Cu(111) under a methylated silica monolayer that faces it with 2 metal-bound oxygens and 2 hydroxyl groups per Si8O12 cell, low-k dielectric model
functional: DFT-r2SCAN
remark: not checked against measurements; an idealized interface
energy gained as the hydroxylated monolayer bonds to the metal and releases H2 (positive if favorable): 0.097 J/m²